Simulation summary

amorphous InGaO_x (In/Ga = 1/2), O atom (bonded to 1 In and 3 Ga; to 2 In and 2 Ga without the defect; 3.79 Å from the defect) at an O vacancy (charge +2; the missing O was bonded to 2 In and 1 Ga; nearest metals In at 1.6 Å, Ga at 2.6 Å, In at 2.6 Å, Ga at 3.1 Å and Ga at 3.6 Å) | r²SCAN (remark: such values missed their lab check; a learned potential made the glass; includes a lasting rearrangement of the glass) | C_Q (e²qQ/h) of ¹⁷O: -3.29 MHz | EFG tensor asymmetry: 0.86